a-InGaZnO (In:Ga:Zn = 4:2:3), O atom (bonded to 3 In; 3.40 Å from the defect) at an O vacancy holding two H (charge +2; as one H on metal and a hydroxyl; the missing O was bonded to 4 In; nearest metals In at 2.1 Å, In at 2.3 Å, In at 2.6 Å, In at 2.6 Å and In at 3.3 Å)
functional: r2SCAN
remark: not checked against measurements; a learned potential made the glass; without the cell's charged background, about 0.2 eV higher per unit of positive charge; with the core hole its sign may differ
O 1s BE shift (initial state only) vs. mean O BE of the defect-free film: -0.38 eV
O 1s binding energy shift in the initial-state approximation, relative to the same atom without the defect: 0.15 eV

one N atom replacing one O atom in amorphous In-Ga-Zn oxide (In:Ga:Zn atomic ratio 2:2:1), 0 charge state, N coordinated to three In atoms at 2.10, 2.15 and 2.19 Å
functional: r2SCAN
remark: a learned potential made the glass
Bader charge on that N atom: -1.13 e

VN in P-6m2, vacancy-mediated migration of Cu, substitutional on the N site, paired with V_N
functional: RPBE on r2SCAN geometries
remark: not checked against measurements; an upper bound; activation energies built on it missed their lab check
in-plane migration barrier, (001) plane: 2.51 eV
upper limit on the migration energy for diffusion in all three dimensions: 3.82 eV
E_saddle,max (solute hops) − E_min (solute–vacancy pair): 0.10 eV

tetragonal (P42/nmc) Hf0.5Zr0.5O2 with Sc on 6.25% of the cation sites and F on 3.12% of the anion sites, stress-free, one quasi-random Hf15Zr15Sc2O62F2 cell
functional: r2SCAN+rVV10
remark: this method missed its lab check; the cell is held, and may deform if free
mean static k value at fixed strain: 57.1
ε_min^S (static, smallest principal value): 18.4
intermediate principal static dielectric constant at constant strain: 73.0
largest principal static relative permittivity ε^S: 80.0

the reaction SiH3Cl* → SiH2Cl* + H* on Si-terminated C54-TiSi2(111) precovered with 10.3 Cl per nm², 1.36 nm² cell
functional: rev-vdW-DF2
remark: this method missed its lab check on clean surfaces' barriers; the layer has a lower arrangement that the search missed; the surface itself rearranges; counts from the reactant's rearranged layer; the top may be too high, as its layer is in a higher form than the reactant's; may include a further rebuilding of the surface
transition-state energy referenced to the vapor-phase reactant: 0.98 eV

bare Mo(110) slab, reaction Ru(EtCp)2 → C14H17Ru* + H* (by C-H scission; Ru(EtCp)2 = bis(ethylcyclopentadienyl)ruthenium) at a full inhibitor layer of pyridine (bound by pyridine → C5H4N* + ½ H2; 4.6 per nm²), in-plane cell area 1.54 nm²
functional: r2SCAN+rVV10
remark: not checked against measurements; the inhibitors move aside, over an unknown barrier
apparent activation energy relative to the separated reactants: 1.24 eV
energy barrier with respect to the adsorbed state: 2.02 eV
shift of the transition-state energy by the inhibitor, inhibited less uninhibited surface, each at its best site: 4.34 eV
reaction energy from the separated reactants to the adsorbed products: 0.72 eV

amorphous HfO2 with 6.7 OH groups/nm², C atom (bonded to 3 H and Al; 0.3 Å below the adsorbate-free surface's top heavy atom) of intact adsorbed AlMe2(OiPr), surface coverage 0.84 nm⁻²
functional: HSE06 ΔSCF on r2SCAN+rVV10 geometries
remark: its lab check passed, but had no case like this; one small patch, and a learned potential made the glass
C 1s XPS binding energy referred to the vacuum level of the surface before adsorption and calibrated to a single measured peak: 287.31 eV

surface reaction SiCl2OCH3_ads → CH3O_ads + SiCl2_ads on TaSi2(10-12), Si termination
functional: optB88-vdW//rev-vdW-DF2
remark: not checked against measurements
reaction energy with each species adsorbed separately: 0.29 eV

sapphire (Al2O3), Fe_Al center
functional: DD-RSH-CAM
remark: less sure for a partly filled d or f shell; a charge may not be stable; the host's gap may be too wide; this method missed its lab check
(2+/+) defect level above the top of the valence band: 1.01 eV
(2+/+) defect level below the bottom of the conduction band: 8.97 eV
(-/2-) defect level above the top of the valence band: 9.69 eV
(-/2-) defect level below the bottom of the conduction band: 0.29 eV

TS(NbF5 + SiHCl3 → Nb(SiCl3)F4 + HF, gas-phase silylation), along the singlet reaction coordinate
functional: ωB97X-D3(BJ)
r(Nb–F) for the bond being broken: 2.19 angstrom
Nb-F Mayer bond order (breaking bond): 0.40
r(H–Si) for the bond being broken: 1.86 angstrom
H-Si Mayer bond order (breaking bond): 0.31
forming Nb–Si bond length: 2.81 angstrom
Nb–Si Mayer bond order (forming bond): 0.54

clean (10-10)-oriented AlN surface, C atom (in C3H9Si; bonded to 3 H and Si, and to Al of the surface) of reacted SiMe3Cl (split into C3H9Si (on Al and N) and Cl (on Al)), surface coverage 1.08 nm⁻²
functional: r2SCAN ΔSCF on r2SCAN+rVV10 geometries
remark: not checked against measurements; other products may be lower
C 1s BE shift referenced to C attached to 3 H and one Si in chlorotrimethylsilane vapor: -0.39 eV
initial-state part of the C 1s shift (relative to C bonded to 3 H and Si in gaseous SiMe3Cl): 1.14 eV
final-state (screening) part of the C 1s shift (relative to C bonded to 3 H and Si in gaseous SiMe3Cl): -1.53 eV

PbLi3 in Fm-3m, DFT-r2SCAN optimised crystal structure
functional: r2SCAN + SOC + Boltzmann transport with a constant relaxation time
remark: the same calculation in r2SCAN missed its lab check on Hall coefficients for a constant mean free path
weak-field ordinary Hall coefficient at 295 K: 1.38 ×10⁻¹⁰ m³/C

gas-phase dissociation MgH(tBu) → Mg(tBu) + H
functional: r2SCAN-D4//ωB97X-D3(BJ)
remark: not checked against measurements
bond dissociation energy (BDE) at 0 K: 2.71 eV

bare NiSi(010), in the setting Pnma, whose b is the shortest axis, N atom (bonded to 2 C, and to Si of the surface) of intact adsorbed pyridine, coverage 0.89 per nm²
functional: PBEsol ΔSCF on r2SCAN+rVV10 geometries
remark: not checked against measurements; the thin slab distorts; the surface is metastable, as it has a lower form
core-level N 1s binding-energy shift (relative to N bonded to 2 C in gaseous pyridine, after adding the adsorbate-free surface's work function): -0.96 eV

amorphous SiO2 with 4.1 OH groups/nm², N atom (in C5H15N2Si; bonded to 2 C and Si) of the adsorbed product of the step O-H* + SiMe2(NMe2)2 → O-SiMe(NMe2)2* + CH4, surface coverage 0.69 nm⁻²
functional: HSE06 ΔSCF on r2SCAN+rVV10 geometries
remark: its lab check passed, but had no case like this; one small patch, and a learned potential made the glass; the surface is metastable, as it has a lower form; the product may have lower forms
N 1s XPS binding energy referred to the vacuum level of the surface before adsorption and calibrated to a single measured peak: 403.97 eV

wurtzite ZnO, N_O-Zn_i pair, charge +2, spin 1/2, about C1 symmetry, nucleus: Zn with 3 O at 1.91 to 2.00 Å and 1 N at 2.20 Å, 2.2 Å from the atom with the most spin
functional: HSE06
CQ(⁶⁷Zn): 32.2 MHz
ηQ: 0.45
∫(ρ↑ − ρ↓) dV over the atom's Voronoi cell: 0.029 electrons
local s-channel spin population (PAW-sphere projection): -0.004 electrons
l = 1 component of the spin population in the atom's PAW sphere: 0.009 electrons
d-projected spin magnetization within the atom's PAW sphere: 0.022 electrons

conversion of adsorbed CHC(O)CHO and adsorbed oxygen into adsorbed CHC(O)CO and adsorbed OH on Cu(111)
functional: harmonic transition-state theory on optB88-vdW//rev-vdW-DF2
remark: the same calculation in rev-vdW-DF2 missed its lab check on barriers
log10 of the forward reaction rate per site in s⁻¹ at unit coverages and 200 °C: 5.1
log10 of the forward reaction rate per site in s⁻¹ at unit coverages and 300 °C: 6.5
log10 of the forward reaction rate per site in s⁻¹ at unit coverages and 400 °C: 7.5
log10 of the reverse rate constant in s⁻¹ at 300 °C, per site at unit coverages: 6.1

amorphous Si3N4, surface groups: 4.3 NH2/nm² + 4.3 NH/nm², reaction [CH3O3S]* + Ru(EtCp)2 → EtCp* + [CH3O3S]Ru(EtCp) (Ru(EtCp)2 = bis(ethylcyclopentadienyl)ruthenium) at a full inhibitor layer of methanesulfonic acid (bound by MeSO3H + NH2* → CH3SO3* + NH3; 3.4 per nm²), less one molecule per cell,, 1.16 nm² surface unit cell, gas-phase pressure of 10 Pa
functional: transition-state theory on r2SCAN+rVV10
remark: not checked against measurements; from a constrained structure, not a true saddle; its edge-sharing tetrahedra may be unusually reactive; one patch of a glass that a learned potential made; the final products' energy is unknown; the slab has a lower form; with estimated vibrations
log₁₀ of the net reaction rate per surface site (s⁻¹) at 150 °C, side reactions ignored: -55.1
log₁₀ of the net reaction rate per surface site (s⁻¹) at 250 °C, side reactions ignored: -44.9
log₁₀ of the net reaction rate per surface site (s⁻¹) at 350 °C, side reactions ignored: -37.9

InAs (F-43m) with Zn on 3.7% of the In sites (6.6×10²⁰ cm⁻³), periodic array of neutral dopants, at the undoped r2SCAN+rVV10 lattice, no spin-orbit coupling
functional: TASK on r2SCAN geometries
remark: not checked against measurements
free holes per dopant: 1

ScAl in Pm-3m, jump of one host Sc atom into a neighboring Sc vacancy, 3.37 Å jump with fractional vector 1, 0, 0
functional: PBEsol
remark: not checked against measurements; may depend on the cell's size; the crystal distorts easily, so it may depend on the cell
forward hop barrier: 1.58 eV

amorphous In-Zn oxide (In:Zn = 1:1), In atom (bonded to 5 O; 3.06 Å from the defect) at an O vacancy holding two H (charge 0; as two H on metals; the missing O was bonded to 2 In and 1 Zn; nearest metals Zn at 1.9 Å, In at 2.0 Å, In at 2.1 Å, In at 3.1 Å and In at 3.4 Å)
functional: r2SCAN
remark: not checked against measurements; a learned potential made the glass; includes a lasting rearrangement of the glass; with the core hole its sign may differ
In 1s BE shift (initial state only) vs. mean In BE of the defect-free film: 0.18 eV
In 1s binding energy shift in the initial-state approximation, relative to the same atom without the defect: -0.11 eV

interstitial O in amorphous In-Ga oxide (In:Ga = 1:1), at a site where it rests at charge 0 as a peroxide ion, with O bonded to Ga at 1.93 Å, and O bonded to Ga at 1.87 Å, Ga at 1.91 Å, Fermi level at the conduction band minimum, against ½O2
functional: DD-PBE0
remark: a learned potential made the glass; not checked against measurements, and a related check on crystals missed; a single hole may be bound too weakly; one site in one model
defect formation energy E^f[X^q] for q = -1: 0.17 eV

a-InGaZnO (In:Ga:Zn = 5:1:3), O atom (bonded to 4 In; 3.94 Å from the defect) at interstitial H (charge -1; as a hydroxyl; nearest metals Zn at 2.4 Å, In at 2.6 Å, In at 2.7 Å, In at 2.7 Å and In at 2.8 Å)
functional: HSE06 on r2SCAN geometries
remark: such values missed their lab check; a learned potential made the glass; it may ionize in a larger cell; metals trap two of the electrons, and in HSE06 such forms are almost never as stable as charge +1
C_Q(¹⁷O): 0.46 MHz

loss of one Cl atom from adsorbed AlCl2F to the Al/Ni-terminated NiAl(110) surface, leaving AlClF* and Cl*
functional: rev-vdW-DF2
remark: this method puts whole depositions too far uphill
reaction energy with each species adsorbed separately: 0.26 eV